First-principles data

silver zinc indium sulfide (Ag₂ZnInS₄) in I4̄; r²SCAN; V/N: 22.7 Å^3/atom
rhodium tin hydride (Rh₃SnH) in Pm3̄m; r²SCAN; V/N: 12.5 Å^3/atom
lithium lead manganese fluoride (Li₂PbMnF₆) in R3; r2SCAN+U; shortest Li–F distance: 1.91 Å; shortest Mn–F distance: 2.13 Å; shortest Pb–F distance: 2.44 Å
thallium molybdenum fluoride (Tl₃MoF₆) in R3̄m; r2SCAN+U; conduction-band effective mass: 0.43 m_0